First-principles data

formula	symmetry	case	theory	result
baddeleyite (zirconium oxide)	-	vacancy–niobium defect pair (v_O–Nb_Zr), charge -1, spin 1, on the O site with 4 Zr at a mean 2.21 Å, about C1 symmetry, nucleus: Zr with 6 O at 2.08 to 2.20 Å, 3.31 Å from the atom with the most spin	DFT-HSE06	net spin on the atom (in its Voronoi cell) 0.043 electrons; net s spin on the atom (in its PAW sphere) 0.001 electrons; net d spin on the atom (in its PAW sphere) 0.027 electrons
3C-SiC	F-43m	Mo on Si's site, 3C polytype, charge 0, spin 1, about Td symmetry, nucleus: Si with 4 C at 1.88 to 1.89 Å, 6.17 Å from the atom with the most spin, mean of 12 alike	r2SCAN on HSE06 geometries	net spin on the atom (in its Voronoi cell) 0.001 electrons
m-hafnium dioxide	-	fluorine–niobium defect pair (Fᵢ–Nb_Hf), charge -1, spin 1/2, about C1 symmetry, nucleus: Hf with 7 O at 2.04 to 2.26 Å, 3.44 Å from the atom with the most spin	r2SCAN on HSE06 geometries	net spin on the atom (in its Voronoi cell) 0.006 electrons